Calculated properties

Compound	Symmetry	Method	Result
NaLiZrSe3	P21/m	r2SCAN shifted to the HSE06 gap	calculated blueshift of the absorption onset from the bandgap 0.22 eV; photon energy at which the direct absorption coefficient reaches 10 μm⁻¹ 2.24 eV; direct optical absorption coefficient α at λ = 589 nm 1.2 per μm; photovoltaic efficiency limit of a 0.5 μm film from direct optical transitions 18.8 %
La5Zr2S12	C2/m, #12	r2SCAN+rVV10	La 5d contribution to N(EF) in states per eV per La atom 0.10; La 4f contribution to N(EF) in states per eV per La atom 0.081; Zr 4d contribution to N(EF) in states per eV per Zr atom 0.064; S 3p contribution to N(EF) in states per eV per S atom 0.94
CsCuIF	P3m1, #156	HSE06	calculated direct gap Eg^dir 3.01 eV; calculated E_gap with SO coupling 2.87 eV; calculated smallest direct gap including spin–orbit coupling (SOC) 2.87 eV
Pt2Cu5Ge	Pbam	r2SCAN	DOS(EF) (with SOC) 0.36 per eV per atom